DFT results

compound & space group & case & functional & result \\
\hline
tetragonal Sr$_2$TiTaO$_6$ & P4/mmm, #123 & +1.5% shear, axes [110] and [001] & GGA-PBE & average distance from each atom to its closest neighbor 2.146 angstrom; min. Ta–1NN distance 2.002 angstrom; first-shell Ta bond distance (max.) 2.005 angstrom \\
Pd$_2$SeTe & - & two-dimensional crystal, keeping the Ni$_2$SeTe lattice & GGA-PBEsol & average distance from each atom to its closest neighbor 2.559 angstrom; vertical height h between the lowest and highest atoms 3.856 angstrom; average of the 8 shortest interatomic distances from the Pd site 2.559 angstrom \\
hexagonal Ti$_2$Ga & P6$_3$/mmc, #194 & ε = +2% along [11$\bar{2}$0], all other strain components zero & GGA-PBE & average distance from each atom to its closest neighbor 2.666 angstrom; min. Ti–1NN distance 2.631 angstrom; first-shell Ti bond distance (max.) 2.990 angstrom \\
trigonal Ga$_2$NP & P3m1, #156 & +3% equibiaxial strain in (0001), other strain components zero & GGA-PBE & average distance from each atom to its closest neighbor 2.120 angstrom; min. N–1NN distance 1.990 angstrom; first-shell N bond distance (max.) 2.186 angstrom \\
orthorhombic SrZrO$_3$ & Imma, #74 & +2.4% shear, axes [010] and [001] & GGA-PBEsol & average distance from each atom to its closest neighbor 2.164 angstrom; min. Zr–1NN distance 2.084 angstrom; first-shell Zr bond distance (max.) 2.096 angstrom \\
Ta2O5 & Pmmn & +3% biaxial strain in the (100) plane, other dimensions held & GGA-PBEsol & average distance from each atom to its closest neighbor 1.909 angstrom; min. Ta–1NN distance 1.851 angstrom; first-shell Ta bond distance (max.) 2.269 angstrom \\
In$_3$GaSe$_4$ & - & two-dimensional crystal, ε$_{biax}$ = +1% in plane & GGA-PBEsol & average distance from each atom to its closest neighbor 2.578 angstrom; vertical height h between the lowest and highest atoms 5.287 angstrom; min. Ga–1NN distance 2.477 angstrom; first-shell Ga bond distance (max.) 2.626 angstrom \\
MoTe$_2$ & - & two-dimensional crystal, ε$_{biax}$ = +6% in plane & GGA-PBE & average distance from each atom to its closest neighbor 2.777 angstrom; vertical height h between the lowest and highest atoms 3.990 angstrom; min. Mo–1NN distance 2.728 angstrom; first-shell Mo bond distance (max.) 3.054 angstrom \\
orthorhombic BaNiF$_4$ & Cmc2$_1$, #36 & ε = +1.5% along [100], all other strain components zero & GGA-PBEsol & average distance from each atom to its closest neighbor 2.089 angstrom; min. Ba–1NN distance 2.620 angstrom; first-shell Ba bond distance (max.) 2.794 angstrom \\
InS & - & two-dimensional crystal, uniaxially strained by +1.2% along a shortest lattice vector & GGA-PBEsol & average distance from each atom to its closest neighbor 2.518 angstrom; vertical height h between the lowest and highest atoms 5.141 angstrom; min. S–1NN distance 2.518 angstrom; first-shell S bond distance (max.) 2.524 angstrom; resulting in-plane strain in the transverse direction -0.400 % \\
Sr2ZrTiO6 & I4/m & +1% uniaxial strain along [001], other dimensions held & r²SCAN & average distance from each atom to its closest neighbor 2.114 angstrom; min. Ti–1NN distance 1.964 angstrom; first-shell Ti bond distance (max.) 1.991 angstrom \\
monoclinic Sn$_2$SeTe & Cm, #8 & keeping the Ge$_2$SeTe lattice & r²SCAN & average distance from each atom to its closest neighbor 2.884 angstrom; average of the 6 shortest interatomic distances from the Sn site 2.976 angstrom \\
InGaZnO4 & R3m & +2.4% biaxial strain in the (0001) plane, other dimensions held & GGA-PBEsol & average distance from each atom to its closest neighbor 2.014 angstrom; min. Zn–1NN distance 2.004 angstrom; first-shell Zn bond distance (max.) 2.034 angstrom \\
orthorhombic CaH$_2$ & Pnma, #62 & keeping the SrH$_2$ lattice & GGA-PBEsol & average distance from each atom to its closest neighbor 2.404 angstrom; average of the 9 shortest interatomic distances from the Ca site 2.558 angstrom \\
orthorhombic GaInAlN$_3$ & Imm2, #44 & keeping the ScInAlN$_3$ lattice & r²SCAN & average distance from each atom to its closest neighbor 2.108 angstrom; average of the 6 shortest interatomic distances from the Ga site 2.208 angstrom \\
monoclinic MoSTe & Cm, #8 & ε = +4.5% along [001], all other strain components zero & PBE+D3(BJ) & average distance from each atom to its closest neighbor 2.517 angstrom; min. S–1NN distance 2.415 angstrom; first-shell S bond distance (max.) 2.429 angstrom \\